Computed values

[B2GP-PLYP-D3(BJ)//ωB97X-D3(BJ)] gaseous HfCp2F2, name: bis(cyclopentadienyl)difluorohafnium (remark: not checked against measurements): vertical ionization energy = 8.61 eV, adiabatic ionization energy = 8.34 eV
[PBEsol on r²SCAN+rVV10 geometries] TiO2 anatase, epitaxial (001) film at -1% misfit strain, I41/amd symmetry, axes referred to the undistorted anatase cell, a ≤ b (remark: this method missed its lab check): optical permittivity along a = 6.85, optical permittivity along b = 6.85, optical permittivity along c = 6.21
[r²SCAN+rVV10] HNMe2 adsorbed on hydroxylated monoclinic HfO2(-111), with 2.3 terminal OH and 2.3 bridging OH per nm², non-dissociative adsorption, θ = 0.76 nm⁻²: shortest bond from adsorbate N to surface Hf = 2.43 Å, shortest hydrogen bond (N-H···O, from the adsorbate's H to the acceptor) = 1.88 Å, largest change in C-N bond length on adsorption = 0.021 Å, largest change in N-H bond length on adsorption = 0.018 Å
[r²SCAN + Boltzmann transport with electron-phonon scattering] B19 AuCd (Pmma), axes b < a < c (remark: this method missed its lab check on Hall coefficients for a constant mean free path): ordinary weak-field Hall coefficient at 295 K (negative if electron-like) (field along a) = -0.135 ×10⁻¹⁰ m³/C, ordinary weak-field Hall coefficient at 295 K (negative if electron-like) (field along b) = -0.253 ×10⁻¹⁰ m³/C, ordinary weak-field Hall coefficient at 295 K (negative if electron-like) (field along c) = 0.035 ×10⁻¹⁰ m³/C, ordinary weak-field Hall coefficient at 295 K (negative if electron-like) (averaged over directions) = -0.118 ×10⁻¹⁰ m³/C, phonon-limited Hall mobility at 295 K (from the means over directions) = 1.5 cm²/(V s)
[optB88-vdW//rev-vdW-DF2] Ta(CH3O)2(NH)* → Ta(CH3O)(NH)* + CH3O* on TaN(10-11) (ε phase, N-term.) (remark: this method puts whole depositions too far uphill): reaction energy (each species adsorbed separately) = 0.18 eV
[ωB97M-V//ωB97X-D3(BJ)] WCl3(NH2)⁺ + Cl dissociation pathway of isolated WCl4(NH2)⁺ (remark: not checked against measurements): dissociation energy at 0 K = 2.19 eV
[scalar-relativistic Hartree-Fock] an isolated pair of neutral Sc and Cu atoms, lowest electronic state found, head-on collision, by centre-of-mass energy (remark: not checked against measurements): distance of closest approach (at 1000 eV) = 0.514 Å, distance of closest approach (at 3000 eV) = 0.3488 Å
[HSE06] wurtzite OZn, Cu substitutional on Zn (CuZn), charge 0, spin 1/2, about Cs symmetry, nucleus: Zn with 4 O at 1.96 to 1.99 Å, 3.17 Å from the atom with the most spin (remark: its structure isn't quite that of the measured centre): quadrupole coupling eQVzz/h of ⁶⁷Zn = -3.83 MHz, field-gradient asymmetry η = 0.51, net spin on the atom (in its Voronoi cell) = 0.002 electrons, net d spin on the atom (in its PAW sphere) = 0.001 electrons
[optB88-vdW//rev-vdW-DF2] dissociation of CH3CH2CH2* into CH3CH2CH* and H* on the Si-terminated HfSi(210) surface (lattice parameters b < c < a) (remark: not checked against measurements): reaction energy (each species adsorbed separately) = -0.32 eV
[r²SCAN on r²SCAN+rVV10 geometries] bare Al(111) surface, surface Al atom (bonded to 8 Al, and to Mo of the adsorbate; level with the adsorbate-free surface's top heavy atom; one of 2 alike) beside the adsorbed product of the step MoCl5 → MoCl4* + Cl*, adsorbate coverage of 0.91 per nm² (remark: the product may have lower forms): Bader charge of Al (ground state) = 0.57 e, Bader charge of Al (with the core hole, counting its charge) = -1.18 e, range of the initial-state Al 2p3/2 shifts over the like atoms (highest less lowest) = 0.07 eV
[PBEsol + transition-state theory with r²SCAN vibrations] adsorbed La atom on Si-terminated LaSi2(112) (ThSi2 type), ideal surface with the energetically preferred termination (remark: the same calculation in r2SCAN missed its lab check on pure metals' adatoms; a lower path may exist; this ideal face wouldn't be stable in equilibrium): log10 of the defect's own diffusion coefficient in cm²/s at 300 °C (along [-110]) = -28.0, log10 of the surface mass-transport diffusivity δD in cm³/s at 100 °C (along [-110], stoichiometric crystal) = -91.1, log10 of the surface mass-transport diffusivity δD in cm³/s at 300 °C (along [-110], stoichiometric crystal) = -62.0, log10 of the surface mass-transport diffusivity δD in cm³/s at 400 °C (along [-110], stoichiometric crystal) = -53.9
[PBE0-D3(BJ)//ωB97X-D3(BJ)] gas-phase dissociative electron attachment e⁻ + Ti(NEt2)2 → Ti(NEt2) + NEt2⁻ (remark: not checked against measurements; a ground state's spin is unsure): thermochemical threshold energy at 0 K = 2.84 eV
[r²SCAN on r²SCAN+rVV10 geometries] amorphous SiO2 bearing 4.1 OH groups per square nanometer, adsorbed product of the step O-H* + Hf(NEtMe)4 → O-Hf(NEtMe)3* + HNEtMe, adsorbate coverage of 0.69 per nm² (remark: one small patch, and a learned potential made the glass; the surface is metastable, as it has a lower form; the product may have lower forms): shift of the vacuum level by the adsorbate (relative to the adsorbate-free surface) = -0.58 eV
[r2SCAN] a-InGaZnO4 (cooling rate 3 K/ps), O atom (bonded to 1 Ga and 2 Zn; 2.89 Å from the defect) at interstitial H (charge +1; as a hydroxyl; nearest metals Ga at 2.5 Å, Zn at 2.7 Å, Zn at 2.7 Å, In at 2.8 Å and Zn at 2.8 Å) (remark: not checked against measurements; a learned potential made the glass; without the cell's charged background, about 0.2 eV higher per unit of positive charge; with the core hole its sign may differ): initial-state O 1s binding-energy shift (relative to its element's mean in the defect-free film) = 0.18 eV, initial-state O 1s binding-energy shift (relative to the same atom without the defect) = 0.04 eV
[transition-state theory on r²SCAN+rVV10] pristine W(110), reaction HfCl4 → HfCl3* + Cl* at a full inhibitor layer of 1-hexene (bound by BuCHCH2 → C6H11* + ½ H2; 3.4 per nm²), less one molecule per cell,, in-plane cell area 1.48 nm², pressure of the gas 10 Pa (remark: not checked against measurements; from a constrained structure, not a true saddle; the inhibitors move aside, over an unknown barrier; the top may be a constrained point on the way into the layer; with estimated vibrations): Arrhenius activation energy of the reaction from the adsorbed state (250 °C) = 0.09 eV, log10 of the prefactor of the reaction from the adsorbed state in s⁻¹ (250 °C) = 12.1, log10 of the rate constant of the reaction from the adsorbed state in s⁻¹ (250 °C) = 11.3, log10 of the reverse rate constant in s⁻¹ (250 °C) = 4.1, log10 of the forward rate per site in s⁻¹, ignoring the reverse reaction (250 °C) = 3.8
[a collision-limit estimate on ωB97M(2)//PBE0-D3(BJ)] gas-phase reaction BeI2 → BeI + I (remark: not checked against measurements): log10 of an upper bound on the high-pressure rate constant in s⁻¹ (200 °C) = -25.8, log10 of an upper bound on the high-pressure rate constant in s⁻¹ (300 °C) = -18.5, log10 of an upper bound on the high-pressure rate constant in s⁻¹ (400 °C) = -13.4
[ωB97X-D3(BJ)] gaseous InH(NMe2)⁻, singlet, anion of: (dimethylamido)hydridoindium: Hirshfeld charge on the In atom = -0.19 e, Hirshfeld charge on the lone H on the central In = -0.28 e, Hirshfeld charge on the dimethylamido ligand = -0.53 e
[RPBE//PBE0-D3(BJ)] the gas-phase reaction CHF3 → CHF2 + F (remark: not checked against measurements): reaction enthalpy at 298 K = 498.3 kJ/mol
[r2SCAN] amorphous In-Ga-Zn-O (In:Ga:Zn = 5:1:6), O atom (bonded to 3 In and 1 Zn at 2.03 to 2.24 Å), pristine structure from quench run 3 (remark: such values missed their lab check; a learned potential made the glass): quadrupole coupling C_Q of ¹⁷O = 0.66 MHz, field-gradient asymmetry η = 0.75
[HSE06] β-Si3N4 (P63/m), Cr on Si's site, charge 0, spin 1, about Cs symmetry, nucleus: Si with 4 N at 1.73 to 1.74 Å, 2.98 Å from the atom with the most spin (remark: the isotropic part lacks core polarization): isotropic ²⁹Si hyperfine coupling a = -10.2 MHz, axial ²⁹Si hyperfine coupling b (A∥ = a + 2b) = -1.00 MHz
[r²SCAN-D4//rev-vdW-DF2] solid Zr(C12H17)(C7H7) (C12H17 has SMILES C=C[CH-]C1=CCC2CC1C2(C)C, C7H7 has SMILES C1=CC=C[CH-]C=C1), molecular crystal, space group P212121, 4 formula units per primitive cell, an ordered model of a disordered crystal (remark: the same calculation in rev-vdW-DF2 missed its lab check on differences between like compounds): static sublimation energy (no vibrations) = 107.9 kJ/mol, sublimation enthalpy at 298 K (estimated as the static energy minus 2RT) = 102.9 kJ/mol, D4 dispersion part of the static sublimation energy = 71.0 kJ/mol
[rev-vdW-DF2] CH2CCH2* + O* -> CH2CCH* + OH* on Ru (0001) (remark: not checked against measurements): reaction energy (each species adsorbed separately) = 0.23 eV
[rev-vdW-DF2] substitutional V on the W site in freestanding monolayer 2H-WTe2 (remark: depends on the cell's size; such values missed their lab check): transition level above valence band (+1/0) = -0.21 eV, transition level below conduction band (+1/0) = 1.31 eV, transition level relative to the vacuum level (+1/0) = -5.11 eV
[r²SCAN on r²SCAN+rVV10 geometries] free-standing θ-Al2O3(100) slab (C2/m) with 6 cation layers, 11.8 × 2.9 × 5.6 Å cell setting, 2×1 lateral supercell, uptake of 2 HCl per 33 Å² of each surface (remark: not checked against measurements): surface energy (mean of both faces, relative to the crystal and free HCl at 0 K) = 0.4 J/m2, energy relative to the bulk α (corundum, R-3c) phase and free HCl at 0 K = 115.4 meV per cation, energy of the crystal that it was cut from relative to the bulk α (corundum, R-3c) phase = 54.6 meV per cation, energy change from the bare film (per HCl taken up, negative if favorable) = -0.445 eV
[r²SCAN + Boltzmann transport with a constant mean free path] Bi4I (C2/m), relaxed using the r2SCAN functional, b the shortest axis and a the longest (remark: this method missed its lab check; without dispersion, so weakly bound layers or chains may lie too far apart; the mean Hall coefficient's sign depends on the scattering that is assumed; so anisotropic that a polycrystal's value can lie far from the mean): ordinary weak-field Hall coefficient at 295 K (negative if electron-like) (averaged over directions) = 19.7 ×10⁻¹⁰ m³/C
[r2SCAN] Σ17 (223)[1-10] symmetric tilt grain boundary in rock-salt TiN: shortest N-N distance = 2.35 Å, shortest N-Ti distance = 1.98 Å, shortest Ti-Ti distance = 2.50 Å
[HSE06 on r²SCAN geometries] amorphous In-Ga-Zn oxide (In:Ga:Zn = 1:3:2), O atom (bonded to 1 In and 2 Ga at 1.82 to 2.09 Å), defect-free, quenched sample 2 (remark: such values missed their lab check; a learned potential made the glass): quadrupole coupling C_Q of ¹⁷O = 4.75 MHz
[harmonic transition-state theory on r²SCAN+rVV10//rev-vdW-DF2] dissociation of adsorbed RhH(PF3)4 into adsorbed Rh(PF3)4 and an adsorbed H atom on Si-terminated MnP-type RhSi(011) (axes b < a < c) (remark: the same calculation in rev-vdW-DF2 missed its lab check on barriers): log10 of the forward rate constant in s⁻¹ (200 °C) = 10.5, log10 of the forward rate constant in s⁻¹ (300 °C) = 10.8, log10 of the forward rate constant in s⁻¹ (400 °C) = 11.1, log10 of the backward rate constant in s⁻¹ (300 °C, per site at unit coverages) = 2.6, log10 of the reaction probability per collision from the gas (300 °C) = -0.3
[RPBE//rev-vdW-DF2] reaction HiPr-amd* → iPr-amd* + H* on Si-terminated CoSi2(111), HiPr-amd: N,N'-diisopropylacetamidine, iPr-amd: N,N'-diisopropylacetamidinate (remark: the barrier may be too low, as DFT didn't follow the whole path): activation barrier from the adsorbed reactant = 1.02 eV, energy of the transition state relative to the gas-phase reactant = 0.95 eV
[CCSD(T)//ωB97X-D3(BJ)] gas-phase dissociative electron attachment e⁻ + InMe2(NH3) → InMe(NH3) + CH3⁻ (remark: not checked against measurements): thermochemical threshold energy at 0 K = 1.18 eV
[r2SCAN] amorphous In-Ga-Zn-O (In:Ga:Zn = 1:1:2), Zn atom (bonded to 3 O; to 4 O without the defect; 3.78 Å from the defect) at interstitial H (charge -1; as a hydroxyl; nearest metals Ga at 2.3 Å, Zn at 2.4 Å, Zn at 2.5 Å, Ga at 2.6 Å and In at 2.8 Å) (remark: such values missed their lab check; a learned potential made the glass; metals trap two of the electrons, and in HSE06 such forms are almost never as stable as charge +1; includes a lasting rearrangement of the glass; the sign means little, as η is near 1): quadrupole coupling C_Q of ⁶⁷Zn = 12.0 MHz, field-gradient asymmetry η = 0.96
[one-shot HSE06 on r²SCAN+rVV10 orbitals and geometries] free-standing ZrO2 slab (parent phase: tetragonal P42/nmc, orientation: (101), cation layers: 6), indexed on a 3.6 × 3.6 × 5.2 Å cell, bare, doped with 1 Si for Zr per 45 Å² cell, dopants in the outermost cation layer (remark: not checked against measurements): solution energy (taking up α-cristobalite and giving off monoclinic ZrO2) = 0.892 eV per Si